Simulation summary

Compound; Symmetry; System; Functional; Remark; Result; observed
cubic Bi2CaMgSe6Y6; Fm-3m; -; r2SCAN+rVV10; -; "smallest principal plasma frequency ħω_p 3.96 eV; ω_p,mid/ω_p,max (principal values) 1; integrated solar absorptance A_sol of an optically flat surface 58 %; visible light transmittance of a film 200 nm thick 6 %; negative of the ratio of the real to the imaginary part of the permittivity at 555 nm 0.00; spectral reflectance at 555 nm 15 %"; -
cubic DyMg2Zn; F-43m; -; r2SCAN meta-GGA; 4f moments left out; net magnetization 0.00 μB/atom; -
tetragonal CsGaP2; P-421m; -; DFT-LDA; -; net magnetization 0.00 μB/atom; -
SiO(SeO3); P21; -; HSE06 hybrid DFT; -; computed E_gap 5.85 eV; -
cubic Mg2MoO4 (1 0 0) surface; Fd-3m; -; r2SCAN meta-GGA; -; surface energy 1.16 J m-2; -
monoclinic ordered Mg0.2Cd0.8O; C2/m; element: Mg; harmonic phonons in HSE06 (as a correction to r2SCAN's); -; "one-dimensional root-mean-square displacement of magnesium at 0 K (HSE06) 0.0544 Å; one-dimensional root-mean-square displacement of magnesium at 298 K (HSE06) 0.084 Å"; -
Cu2AlO2; P-3m1; -; r2SCAN meta-GGA; -; "average interband ε_2 from 800 to 2500 nm 18.2; average 700–1350 nm optical absorption per particle volume for a small spherical nanoparticle in water 10.4 μm² per μm³; average 400–700 nm optical absorption per particle volume for a small spherical nanoparticle in water 30.0 μm² per μm³"; -
tetragonal As2Ba2CaF4Zn2; I4/mmm; -; r2SCAN meta-GGA; -; bulk modulus B 62 GPa; -
hexagonal B4MgMo; P6/mmm; -; r2SCAN meta-GGA; -; "shear modulus 190 GPa; E 441 GPa"; -
trigonal CaCuLiS4Si; P31; -; r2SCAN meta-GGA; -; "lowest eigenvalue of the piezoelectric strain tensor d_3jk (field along polar axis 3) -4.1 pC/N; max. piezoelectric shear coefficient d_shear 14.5 pC/N; highest piezoelectric coupling k² for thickness-shear vibration 3.9 %; sensor FOM (clamped thin film) 4.0 GV/m"; -
cubic Se2Zr; Fd-3m; -; r2SCAN+rVV10; -; enthalpy of formation -1.56 eV atom⁻¹; -
Rb3Ag2GaS4; Pna21; -; r2SCAN+rVV10; -; LTC in the direction of easiest heat flow at 300 K from the phonon Boltzmann equation at the r2SCAN level 0.50 W/m-K; -
TiV4GeB2; I4/mcm; -; r2SCAN meta-GGA; -; volume per atom 11.9 Å³/atom; -
cubic O2Zr; -; -; HSE06 hybrid DFT; -; computed E_gap 5.00 eV; band gap = 5.8 eV (cubic fluorite, indirect)
rhombohedral B2MoNiO6; R-3; temperature: 300; Boltzmann equation in r2SCAN+U; without scattering by spins; "average lattice thermal conductivity at 300 K (r2SCAN+U) 17.7 W/m-K; lowest directional κ_L at 300 K (r2SCAN+U, phonon BTE) 15.18 W/m-K; ratio of κ_ph along the most conductive direction to that along the least conductive (300 K, Boltzmann equation, r²SCAN+U) 1.25"; -
monoclinic O4VW; P2/c; -; HSEsol; -; enthalpy of formation -2.37 eV atom⁻¹; -
tetragonal Mg2N2Zn; I4/mmm; -; r2SCANh; -; enthalpy of formation -0.60 eV atom⁻¹; -
Ge4Si5O18; C2; -; r2SCAN meta-GGA; without LO-TO splitting; highest phonon wavenumber at q = 0 (without LO–TO splitting) 1182 1/cm; -
monoclinic B16CaCrDy3Mn3; Pm; -; r2SCAN meta-GGA; -; enthalpy of formation -0.62 eV atom⁻¹; -
orthorhombic AuBa2Pd2; Cmcm; -; r2SCAN meta-GGA; -; "density 7.88 g cm⁻³; E_coh 3.79 eV atom⁻¹; electronic density of states at the Fermi level N(E_F) 0.364 per eV per atom"; -
tetragonal Cs2NiSe16; P-4b2; -; HSE06 hybrid DFT; -; computed E_gap 1.43 eV; -
orthorhombic Ba2MoO5 (1 1 0) surface; Pna21; -; r2SCAN meta-GGA; -; surface energy 0.48 J m-2; -
rhombohedral ordered ZnSe0.5S0.5; R3m; temperature: 300; Boltzmann equation in r2SCAN; -; "average κ_L at 300 K (BTE, r2SCAN) 17.17 W/m-K; lattice thermal conductivity along the least conductive direction at 300 K (r2SCAN) 16.5 W/m-K; lattice thermal conductivity anisotropy ratio κ_max/κ_min at 300 K (BTE, r2SCAN) 1.06; r2SCAN BTE mode-averaged phonon linewidth normalized by frequency at 300 K 1.50 %; relative coherence contribution to the lattice thermal conductivity at 300 K (BTE, r2SCAN) 1.00 %"; -
D03 Fe3Ni; -; -; r2SCAN meta-GGA; -; bulk modulus B 187 GPa; -